Crystal  Case  Theory  Remark  Result
an As vacancy with added 2 H near the interface of Al2O3 on As-terminated GaAs(001)  0.7 Å into the GaAs from interface 1, the upper As-terminated (001) face of GaAs against Al2O3  HSE06  one site in one model; a metastable level; this method missed its lab check  Fermi level position above the GaAs VBM where the stable charge state changes between +1 and 0 0.93 eV
As-vacancy defect close to the HfO2-on-GaAs(001) interface (GaAs termination: Ga)  IF 1, upper cation-terminated (001) GaAs face against HfO2, depth 7.6 Å in GaAs, NN: 4 Ga  TASK  one site in one model; the defect moves or rebonds away from this site; the same calculation in HSE06 missed its lab check  Fermi level position above the GaAs VBM where the stable charge state changes between -1 and -3 1.12 eV